DFT results

compound	symmetry	functional	result
Nb₂SrLi₂O₇	I4/mmm	HSE06	calculated bandgap energy 2.98 eV
MgSb4Se7	P-3m1	r²SCAN+rVV10	NN Mg–Se separation 2.75 Å; NN Sb–Se separation 2.77 Å
Y₂BaGe₃O₁₀	P2₁/m	r2SCAN	m* of holes at 6° from the a-axis 5.8 mₑ; mh* along b 12 mₑ; mh* (6° from c*) 20 mₑ
Hf₄C₃S	R-3m	r2SCAN	E_form -1.24 eV per atom
SnGa₂SrO₆	R-3	r2SCAN	electron effective mass in the ab plane 0.33 mₑ; c-axis electron effective mass 0.46 mₑ
PuCuCsTe₃	Cmcm	r²SCAN+rVV10	electron effective mass along a 3.7 mₑ; c-axis electron effective mass 7.5 mₑ
Ga₂Au₆Ge	C2/m	r2SCAN	gold 5d density of states at the Fermi energy per eV per gold atom 0.093; gallium 4s density of states at the Fermi energy per eV per gallium atom 0.13; gallium 4p density of states at the Fermi energy per eV per gallium atom 0.30; germanium 4s density of states at the Fermi energy per eV per germanium atom 0.089; germanium 4p density of states at the Fermi energy per eV per germanium atom 0.42
Fe₂(SeO₄)₃ (iron(III) selenate)	R-3	r²SCAN+U	ΔE_hull 0.0 meV atom⁻¹; density 3.69 g/cc
LiTlSn2Br6	R3	r²SCAN+rVV10	electron effective mass in the ab plane 0.71 mₑ; c-axis electron effective mass 0.79 mₑ
CrCuTe₄	P2/m	r²SCAN+rVV10	elastic stiffness constant C46 -3.6 GPa
Ge₂VO₆	C2/c	r²SCAN+U	mh* along b 3.8 mₑ; hole mass 23° off the c-axis 9.5 mₑ; hole effective mass at 23° from the normal to the bc plane 27 mₑ
Y₆N₃SeS₂	C2/m	r2SCAN	reflectance trough wavelength 490 nm; reflectivity at the dip wavelength 10 %